When Nb on Si's site in alpha-quartz SiO2 [P3221] (charge 0, spin 1/2, about C2 symmetry, nucleus: Nb with 4 O at 1.89 to 1.90 Å, part of the defect and with the most spin) is calculated with HSE06 (remark: transition-metal guests' couplings missed their lab check; the orbital term is left out, and may be large), the axial ⁹³Nb hyperfine coupling b (A∥ = a + 2b) is 77.3 MHz.